Crystal; Symmetry; Method; Remark; Magnetization M [μB/atom]
HgSe3Zn2; Cc; r2SCAN+rVV10; -; 0.00
NiNb2O6; P42/mnm; HSE06; -; 0.00
Cd4Zr3; I4/mmm; r2SCAN; -; 0.00
LiIrSn2; Cmcm; r2SCAN; -; 0.00
Ag7Al8KMg16Te32; I-42m; HSEsol; -; 0.00
Mg2Y13; P-1; r2SCAN; -; 0.00
CsCu3Te3; Pm-3n; r2SCAN; -; 0.00
O33Pb27Ti2W; P1; r2SCAN+rVV10; the magnetic order is undecided; 0.02
Ba2Cu3VS6; C2/c; HSEsol; -; 0.00
Co2Ir; Cm; r2SCAN; -; 1.45
Cd2Hg2Te5Zn; I-4m2; r2SCANh; -; 0.00
AuInNb6; Pm-3; r2SCAN; -; 0.00
Cu2GeTe2Se; Cmc21; r2SCAN; -; 0.00
O7Se2Th; P2_1/c; r2SCAN; -; 0.00
Ag40AlAu15; P1; r2SCAN; -; 0.00
O12Tl6W; R-3; r2SCAN+rVV10; -; 0.00
Ir2LaZn2; P4/mmm; r2SCAN; -; 0.00
Br48Sb15Tm; Cm; HSE06+D3; 4f moments left out; 0.00
C8CdF8N8S8Sn7; Cm; HSE06+D3; -; 0.00
O12SeY6; R-3; r2SCAN; -; 0.00
AgCuGeTe4Zn; I-4; r2SCANh; -; 0.00
zircon-type CrO4Tm; -; r2SCAN; 4f moments left out; 0.17
Ge2NaO6Sc; C2/c; r2SCAN+rVV10; -; 0.00
Ag26CuF27; Fm-3m; r2SCAN; the magnetic order is undecided; 0.02